crystal  space group  system  functional  remark  substitution energy [eV]
ZrSSe  P-6m2  Sb substituting for Se, 1 in 8  PBE+D3(BJ)  -  1.90
GeSb2Te4  R3m  Bi substituting for Sb (site 2 of 2), 1 in 8  DFT (LDA)  doubtful: it includes the strain energy of another functional's geometry  -0.18
eta-Zn2Mg  -  cadmium at the magnesium position, 1 in 12  PET-OMAD-S (machine-learned potential)  -  0.34
Sc3Al2N5  R-3m  Sn substituting for Al, 1 in 8  SevenNet-0 (machine-learned potential)  -  2.89